Computed values

Q: What does PBEsol give for ordered TaW₀.₅Mo₁.₅ (Amm2)?
A: The volume is 16 Å³ per atom.

Task: estimate the r2SCAN+rVV10 result for CsVOBr3Cl (P1).
Answer: volume 29 Å³ per atom